DFT results

A two-dimensional crystal of chromium(III) oxychloride was studied in DFT (PBE), where its ionization energy equals 5.76 eV. A neutral Te-on-In antisite defect (TeIn) (site 1 of 3) in ordered In0.5Ga0.5Te (No. 6) (24-atom host supercell, chemical potentials taken from the elemental phases) was studied in rev-vdW-DF2 (remark: doubtful: it includes the strain energy of another functional's geometry), where its formation energy E_f equals 1.02 eV. Within HSE06@PBE, the (010) facet of ordered Ge0.5Si0.5O2 (No. 65) (thickness t = 15.3 Å) is found to have an ionization energy of 9.03 eV. Hf3WO8 (Cmmm) was studied in MACE-MPA-0 (machine-learned potential), where its G_H equals 73.62 GPa, its E_Hill equals 196.5 GPa, its ν_H equals 0.335, its longitudinal wave velocity of the polycrystalline aggregate equals 5.669 km s⁻¹, its transverse wave speed c_T in a polycrystalline solid equals 2.825 km s⁻¹ and its elastic Debye temperature θ_D equals 404.4 K.